{"formula": "Fe3SnGe", "sg": "R-3m", "case": "(10-11) surface, 4.2 Å film", "xc": "DFT-PBEsol", "mean nearest-neighbor separation [Å]": 2.435, "distance between the top and bottom atomic planes of the slab [Å]": 3.470, "minimum atomic pair distance r_min [Å]": 2.336}
{"formula": "AsSeCl", "sg": "P3m1", "case": "sheet, 1 layer", "xc": "r2SCAN+D3(BJ)", "hole effective mass (harmonic mean over directions) [m0]": 0.765}
{"formula": "magnesium ruthenium phosphide Mg2Ru2P", "sg": "P4/mbm, no. 127", "xc": "r2SCAN+SOC", "ΔHf [eV/atom]": -0.47}
{"formula": "nickel indium nitride Ni3InN", "sg": "Pm-3m, no. 221", "case": "P-on-N substitution (PN), 14.3% P substitution", "xc": "DFT (r2SCAN)", "average DOS within approximately ±0.4 eV of the Fermi level [states/eV per atom]": 0.413}
{"formula": "AlB2-type scandium diboride", "sg": "P6/mmm, no. 191", "case": "O-on-B substitution (OB), substitution level 1/16", "xc": "DFT (LDA)", "average DOS within approximately ±0.4 eV of the Fermi level [states/eV per atom]": 0.259}
{"formula": "ScZrBi intermetallic", "sg": "P4/nmm, no. 129", "case": "(100)-oriented surface, 10.6-Å-thick slab", "xc": "DFT (r2SCAN)", "theoretical band gap [eV]": 0.00}
{"formula": "Li4OBr2", "sg": "Fmmm, no. 69", "xc": "CAM-B3LYP", "theoretical band gap [eV]": 9.21}
{"formula": "strontium scandium antimonide SrScSb", "sg": "P4/nmm, no. 129", "case": "(100)-oriented surface, 4.5-Å-thick slab", "xc": "MGGAC", "E_vac − E_VBM [eV]": 3.06}
{"formula": "V2Ru", "sg": "P-3m1", "case": "neutral V vacancy (next to 5 Ru and 9 V), 36-atom cell", "xc": "DFT-PBEsol", "remark": "doubtful: the average over energy may be far from the value at the Fermi level itself, and can even change the other way", "average DOS within approximately ±0.4 eV of the Fermi level [states/eV per atom]": 0.749}
{"formula": "barium copper oxide BaCu2O2", "sg": "I4_1/amd, no. 141", "case": "Au-on-Cu substitution (AuCu), substitution level 1/12", "xc": "vdW-DF3-opt1", "remark": "doubtful: it includes the strain energy of another functional's geometry", "substitutional energy [eV]": 0.50}
{"formula": "MnPt3 intermetallic", "sg": "P6_3/mmc, no. 194", "case": "(0001)-oriented surface, 6.7-Å-thick slab", "xc": "GAM", "remark": "doubtful: it includes the strain energy of another functional's geometry", "surface energy [J m⁻²]": 1.28}
{"formula": "Ti4RhAg", "sg": "P4/mmm", "case": "(110) surface, 6.4 Å film", "xc": "DFT (r2SCAN)", "mean nearest-neighbor separation [Å]": 2.667, "distance between the top and bottom atomic planes of the slab [Å]": 4.354, "minimum atomic pair distance r_min [Å]": 2.572}
{"formula": "TaW2Mo3 intermetallic", "sg": "P4/mmm, no. 123", "xc": "rev-vdW-DF2", "average DOS within approximately ±0.4 eV of the Fermi level [states/eV per atom]": 0.508}
{"formula": "ordered NaSbSe0.5S1.5", "sg": "Pm, no. 6", "xc": "hybrid DFT (HSE06)", "average nearest-neighbor distance around Se (CN = 6) [Å]": 2.942, "average nearest-neighbor distance around S (CN = 6) [Å]": 2.878}
{"formula": "CaC2-type barium peroxide", "case": "Al-on-O substitution (AlO), substitution level 1/32", "xc": "DFT (r2SCAN)", "substitutional energy [eV]": 4.68}
{"formula": "BaCuSn intermetallic", "sg": "C2/m, no. 12", "case": "(110)-oriented surface, 12.4-Å-thick slab", "xc": "hybrid DFT (HSE06)", "vacuum work function [eV]": 2.54}
{"formula": "IrCo intermetallic", "sg": "R-3m, no. 166", "case": "(10-11)-oriented surface, 9.1-Å-thick slab", "xc": "DFT (r2SCAN)", "remark": "doubtful: the cells may differ in a second way, such as a distortion that only some of them made, so their differences needn't come from the stated change", "net magnetic moment μ [Bohr magnetons per atom]": 1.13}
{"formula": "Ru5Rh7 intermetallic", "sg": "P2/m, no. 10", "case": "neutral vacant Rh site (VRh) (next to 10 Rh and 2 Ru), supercell of 24 atoms, under ruthenium-rich conditions", "xc": "SevenNet-0 (machine-learned potential)", "formation energy [eV]": 1.19}
{"formula": "Mg2RhAl3", "sg": "R-3m", "case": "Co substituting for Rh, 1 in 4", "xc": "PBEsol+DMFT", "maximum dynamically screened moment of a d shell in the paramagnetic state [μB]": 0.136, "maximum short-time (τ = 0) d-shell moment [μB]": 1.322}
{"formula": "SnGeTe2S2", "sg": "C2", "xc": "DFT (LDA)", "ΔHf [eV/atom]": -0.17}
{"formula": "HfZrMoIr intermetallic", "sg": "F-43m, no. 216", "xc": "r2SCAN+SOC", "cell volume per atom [Å^3/atom]": 17.7}
{"formula": "Ti8In intermetallic", "sg": "I4/mmm, no. 139", "case": "(001)-oriented surface, 7.8-Å-thick slab", "xc": "DFT (r2SCAN)", "surface energy [J m⁻²]": 1.83}
{"formula": "ScGaAlInN4", "sg": "Pm", "xc": "DFT (r2SCAN)", "max. Γ phonon freq. (computed cell) [cm^-1]": 702.0, "ΔH_mix relative to ScGaAl2N4 (Pm) and ScGaIn2N4 (Pm) [meV/atom]": 51.27}
{"formula": "CdHg2STe2", "sg": "Imm2, no. 44", "case": "Sb-on-Hg substitution (SbHg) (next to 4 Te), substitution level 1/10", "xc": "DFT (r2SCAN)", "a-axis length [Å]": 4.495, "cell length b [Å]": 4.556, "unit-cell parameter c [Å]": 19.14, "average of the 4 shortest interatomic distances from the doping site [Å]": 2.981, "ΔV_atom/V_atom [%]": 2.193}
{"formula": "magnesium nickel arsenide MgNi6As4", "sg": "P-6m2, no. 187", "xc": "DFT (r2SCAN)", "a-axis length [Å]": 6.892, "unit-cell parameter c [Å]": 3.561, "volumetric mass density [g/cc]": 7.664, "mean nearest-neighbor separation [Å]": 2.387, "average nearest-neighbor distance around As (CN = 6) [Å]": 2.395}
{"formula": "FeRhS4", "sg": "P21/c", "xc": "SevenNet-0 (machine-learned potential)", "remark": "without LO-TO splitting", "highest-frequency Γ mode without LO–TO splitting [cm^-1]": 345}
{"formula": "Ga3Al3P4As2", "sg": "Pm, no. 6", "case": "neutral vacant Al site (VAl) (site 3 of 3), 24 atoms per supercell", "xc": "MS1", "remark": "doubtful: the moment doesn't fit the electron count, so bands are partly filled on this k-mesh", "net magnetic moment of the simulation cell (spin only) [μB]": 1.222, "largest on-site spin moment [μB]": 0.294}
{"formula": "Ta4Ru", "sg": "I4/m", "xc": "HSE12s", "theoretical band gap [eV]": 0.00}
{"formula": "Sc6Pd4CuAg intermetallic", "sg": "I4/mmm, no. 139", "xc": "DFT (r2SCAN)", "cell volume per atom [Å^3/atom]": 18.2}
{"formula": "delta-manganese orthogermanate", "case": "(010)-oriented surface, 13.9-Å-thick slab", "xc": "r2SCAN+rVV10", "remark": "not the ground state", "theoretical band gap [eV]": 0.59}
{"formula": "Al2TeSe4", "sg": "I4/m, no. 87", "xc": "PBEsol+D3(BJ)", "K0 [GPa]": 37}
{"formula": "PrPd3S4", "sg": "Pm-3n", "case": "Y substituting for Pr, 1 in 4", "xc": "PBEsol+SOC", "net magnetic moment of the simulation cell (spin only) [μB]": 5.923, "largest on-site spin moment [μB]": 1.841, "largest orbital moment magnitude on any atom [μB]": 1.249}